crystal & case & functional & remark & highest harmonic vibrational frequency of H [cm-1] & H Bader charge [e] \\
\hline
single hydrogen atom at an oxygen vacancy site in amorphous In-Ga-Zn oxide, cation ratio In:Ga:Zn = 3:2:1 & charge +1, H coordinated by 2 In (1.85 Å, 2.12 Å), nearest-neighbour O of H at 2.67 Å & r2SCAN & a learned potential made the glass; this method's wavenumbers just missed their lab check & 1423 & -0.46 \\
an O vacancy holding one H in amorphous Ga-Zn oxide (Ga:Zn = 1:1) & charge +1, with H bonded to Zn at 1.65 Å, Ga at 1.78 Å, and 2.52 Å from the nearest O & r2SCAN & a learned potential made the glass; this method's wavenumbers just missed their lab check & 1564 & -0.46 \\
H_i defect in amorphous In-Ga-Zn oxide, cation ratio In:Ga:Zn = 4:1:1 & charge -1, H coordinated by In at 1.83 Å and Zn at 2.11 Å, nearest-neighbour O of H at 2.58 Å & r2SCAN & a learned potential made the glass; this method's wavenumbers just missed their lab check & 1471 & -0.45 \\
interstitial H in amorphous Ga-Zn-O with an Ga/Zn atomic ratio of 5/1 & charge -1, H coordinated by Zn at 1.71 Å and Ga at 1.74 Å, nearest-neighbour O of H at 2.37 Å & r2SCAN & a learned potential made the glass; this method's wavenumbers just missed their lab check & 1524 & -0.49 \\
interstitial H in amorphous In-Ga-O with an In/Ga atomic ratio of 2/1 & charge -1, H coordinated by 2 In (1.79 Å, 2.27 Å), nearest-neighbour O of H at 2.51 Å & r2SCAN & a learned potential made the glass; this method's wavenumbers just missed their lab check & 1571 & -0.42 \\
single hydrogen atom at an oxygen vacancy site in amorphous In-Ga-Zn oxide, cation ratio In:Ga:Zn = 4:2:3 & q = -1, H–In = 1.76 Å, nearest O at 2.73 Å from H & r2SCAN & a learned potential made the glass; this method's wavenumbers just missed their lab check & 1644 & -0.44 \\
O vacancy holding one H in amorphous In-Zn oxide (In:Zn = 5:1) & charge +1, H coordinated by 2 In (1.79 Å, 2.24 Å), nearest-neighbour O of H at 2.54 Å & r2SCAN & a learned potential made the glass; this method's wavenumbers just missed their lab check & 1577 & -0.42 \\
an O vacancy holding one H in amorphous In-Ga-Zn oxide (In:Ga:Zn = 1:1:2) & charge -1, with H bonded to Zn at 1.58 Å, In at 2.14 Å, and 2.38 Å from the nearest O & r2SCAN & a learned potential made the glass; this method's wavenumbers just missed their lab check & 1765 & -0.45 \\